Computed values

| Compound | Space group | Theory | Remark | Total magnetic moment per atom [μB/atom] |
|---|---|---|---|---|
| monoclinic PdCa3Ge3 | C2/m | r2SCAN | - | 0.00 |
| orthorhombic ZrHfN | Pmn21 | r2SCAN | - | 0.00 |
| tetragonal NbBO4 | I41/amd | PBEsol | - | 0.00 |
| rhombohedral ordered LaTe0.25S0.75 | R-3m | LDA | - | 0.00 |
| tetragonal AgErTe2 | P-421m | r2SCAN+rVV10 | 4f moments left out | 0.00 |
| rhombohedral TaInO3 | R-3 | r2SCAN+rVV10 | - | 0.00 |
| Ag16RhSn7Se16S8 | Pm | r2SCAN+rVV10 | - | 0.00 |
| hexagonal BeZrSi | P63/mmc | r2SCAN | - | 0.00 |